Computed values

According to GGA-PBEsol, Y4C2SSe (space group P-6m2) has a D(E) averaged from about 0.2 eV below to about 0.2 eV above EF of 0.068 states/eV per atom, a Hill shear modulus of 74.47 GPa, a polycrystalline Young's modulus (Hill) of 181.9 GPa, a C11 of 202.2 GPa, a C12 of 61.59 GPa and a C13 of 56.58 GPa.
According to optB86b-vdW, monoclinic In2SnBi2 (space group C2/m, no. 12) ((100) biaxial strain, ε = +0.5%) (remark: doubtful) has a D(E) averaged from about 0.2 eV below to about 0.2 eV above EF of 0.438 states/eV per atom.
According to GGA-PBEsol, cubic LiRu2Si (space group Fm-3m, no. 225) has a D(E) averaged from about 0.2 eV below to about 0.2 eV above EF of 0.953 states/eV per atom and a mean Fermi speed of 5.298 10⁵ m/s.
At the PBEsol+SOC level, monoclinic Ba2Rh2Si3Ge3 (space group C2, no. 5) (-2.25% axial strain in the [001] direction) shows a D(E) averaged from about 0.2 eV below to about 0.2 eV above EF of 0.420 states/eV per atom.
At the WC+SOC level, rhombohedral LaPt2Sn (space group R-3m, no. 166) (lattice parameters set to LaPt2Ga values) shows a D(E) averaged from about 0.2 eV below to about 0.2 eV above EF of 0.571 states/eV per atom and a mean Fermi speed of 5.664 10⁵ m/s.
According to DFT-LDA, rhombohedral CdZr2N (space group R3m, no. 160) has a D(E) averaged from about 0.2 eV below to about 0.2 eV above EF of 0.591 states/eV per atom and a mean Fermi speed of 3.407 10⁵ m/s.
According to HSE, tetragonal ScHfAl (space group P4/nmm, no. 129) has a D(E) averaged from about 0.2 eV below to about 0.2 eV above EF of 0.678 states/eV per atom, a C11 of 79.74 GPa, a C12 of 91.57 GPa, a C13 of 48.33 GPa, a C33 of 164.0 GPa and a C44 of 16.63 GPa.
According to DFT-LDA, trigonal CoCuIn3 (space group P3m1, no. 156) ((11-20) biaxial strain, ε = +2%) has a D(E) averaged from about 0.2 eV below to about 0.2 eV above EF of 0.395 states/eV per atom.
At the DFT-LDA level, triclinic Ti4Ta4CrMo (space group P-1, no. 2) shows a D(E) averaged from about 0.2 eV below to about 0.2 eV above EF of 1.280 states/eV per atom.
At the r²SCAN level, tetragonal Ti3Zn2Ga (space group P4/mmm, no. 123) shows a D(E) averaged from about 0.2 eV below to about 0.2 eV above EF of 0.898 states/eV per atom.
According to r²SCAN, trigonal TaV2SiC4 (space group P3m1, no. 156) (under an applied pressure of 4.5 GPa) has a D(E) averaged from about 0.2 eV below to about 0.2 eV above EF of 0.400 states/eV per atom.
At the HISS+SOC level, monoclinic Cu3Si2 (space group C2/m, no. 12) (lattice parameters set to Cu3Ga2 values) shows a D(E) averaged from about 0.2 eV below to about 0.2 eV above EF of 0.234 states/eV per atom.
At the GGA-PBEsol level, tetragonal NiGe (space group P4/nmm, no. 129) shows a D(E) averaged from about 0.2 eV below to about 0.2 eV above EF of 0.331 states/eV per atom and a mean Fermi speed of 5.758 10⁵ m/s.
According to WC, V7Cr (space group I4/mmm) has a D(E) averaged from about 0.2 eV below to about 0.2 eV above EF of 1.609 states/eV per atom.
At the rVV10 level, monoclinic V3S3SeTe2 (space group Cm, no. 8) shows a D(E) averaged from about 0.2 eV below to about 0.2 eV above EF of 0.454 states/eV per atom, a spin polarization P close to the Fermi level of -49.09 % and a largest single-site spin moment (m_max) of 0.771 Bohr magnetons.
According to r2SCAN+D3(BJ), monoclinic HfTiSe2Te2 (space group P2/m, no. 10) (-1% axial strain in the [010] direction) has a D(E) averaged from about 0.2 eV below to about 0.2 eV above EF of 0.220 states/eV per atom, a strain energy Es of 0.390 meV/atom and a uniaxial normal stress (compression negative) of -0.593 GPa.
According to r²SCAN, orthorhombic PdNi3Si4 (space group Amm2, no. 38) ((100) biaxial strain, ε = +2%) has a D(E) averaged from about 0.2 eV below to about 0.2 eV above EF of 0.273 states/eV per atom, a strain energy Es of 5.364 meV/atom and a direction-averaged in-plane stress σip (positive for tension) of 3.383 GPa.
At the HSE level, monoclinic Sr2IrCd (space group Cm, no. 8) ((001) biaxial strain, ε = +1.5%) shows a D(E) averaged from about 0.2 eV below to about 0.2 eV above EF of 0.623 states/eV per atom, a mean Fermi speed of 4.432 10⁵ m/s, a strain energy Es of 4.821 meV/atom and a direction-averaged in-plane stress σip (positive for tension) of 1.495 GPa.
At the rev-vdW-DF2 level, orthorhombic Sr2CuO3 (space group Immm, no. 71) shows a D(E) averaged from about 0.2 eV below to about 0.2 eV above EF of 0.123 states/eV per atom.
According to GGA-PBEsol, tetragonal SrAuCuSi2 (space group I-4m2, no. 119) (-1.6% axial strain in the [001] direction) has a D(E) averaged from about 0.2 eV below to about 0.2 eV above EF of 0.315 states/eV per atom, a strain energy Es of 1.765 meV/atom and a uniaxial normal stress (compression negative) of -2.006 GPa.
At the GGA-PBEsol level, cubic LiScCu4 (space group F-43m, no. 216) shows a D(E) averaged from about 0.2 eV below to about 0.2 eV above EF of 0.657 states/eV per atom, a Hill shear modulus of 40.81 GPa, a polycrystalline Young's modulus (Hill) of 108.7 GPa, a C11 of 151.6 GPa, a C12 of 85.70 GPa and a C44 of 47.06 GPa.
According to HSE, Ag9Li (space group P4/mmm) (remark: doubtful: it relaxed to a cell whose proportions differ from the given one's by over 8%) has a D(E) averaged from about 0.2 eV below to about 0.2 eV above EF of 0.247 states/eV per atom.
According to HISS, tetragonal PdPt3Zn4 (space group P4/mmm, no. 123) (lattice parameters set to PdAu3Zn4 values) has a D(E) averaged from about 0.2 eV below to about 0.2 eV above EF of 0.374 states/eV per atom.
At the r2SCAN+SOC level, monoclinic Ba2N2F (space group C2/c, no. 15) ((001) biaxial strain, ε = +1%) shows a D(E) averaged from about 0.2 eV below to about 0.2 eV above EF of 0.375 states/eV per atom.
According to r²SCAN, trigonal WHfZrO6 (space group P312, no. 149) has a D(E) averaged from about 0.2 eV below to about 0.2 eV above EF of 0.783 states/eV per atom, a Hill shear modulus of 60.24 GPa, a polycrystalline Young's modulus (Hill) of 166.0 GPa, a C11 of 377.0 GPa, a C12 of 235.0 GPa and a C13 of 178.4 GPa.
According to GGA-PBEsol, rhombohedral InAl4N2Sb3 (space group R3m, no. 160) (remark: doubtful) has a D(E) averaged from about 0.2 eV below to about 0.2 eV above EF of 0.248 states/eV per atom.
At the r²SCAN level, tetragonal TiWCu (space group P4/nmm, no. 129) shows a D(E) averaged from about 0.2 eV below to about 0.2 eV above EF of 0.480 states/eV per atom, an isotropically averaged Drude plasma energy of 4.430 eV, an ab-plane unscreened plasma frequency of 4.867 eV, an ωp ∥ c of 3.392 eV, a direction-averaged resistivity scaling figure of merit (ρ0λ) of 11.87 10⁻¹⁶ Ω m² and a resistivity–mean free path product in the basal plane of 9.999 10⁻¹⁶ Ω m².
At the r2SCAN+rVV10 level, tetragonal Ti4WCo3 (space group P4/mmm, no. 123) shows a D(E) averaged from about 0.2 eV below to about 0.2 eV above EF of 0.888 states/eV per atom.
According to DFT-LDA, rhombohedral SrNi2Al (space group R-3m, no. 166) has a D(E) averaged from about 0.2 eV below to about 0.2 eV above EF of 0.551 states/eV per atom and a mean Fermi speed of 4.341 10⁵ m/s.
At the SOGGA level, monoclinic Sc5Au (space group C2/m, no. 12) (remark: doubtful: the average over energy may be far from the value at the Fermi level itself, and can even change the other way) shows a D(E) averaged from about 0.2 eV below to about 0.2 eV above EF of 1.360 states/eV per atom.
At the HSE level, V4CrNi (space group P4/mmm) shows a D(E) averaged from about 0.2 eV below to about 0.2 eV above EF of 0.800 states/eV per atom.
According to GGA-PBEsol, Sc2ZrIn (space group P4/mmm) (+2% biaxial strain in the (001) plane) has a D(E) averaged from about 0.2 eV below to about 0.2 eV above EF of 0.986 states/eV per atom, a mean Fermi speed of 2.984 10⁵ m/s, a strain energy Es of 2.896 meV/atom and a direction-averaged in-plane stress σip (positive for tension) of 1.239 GPa.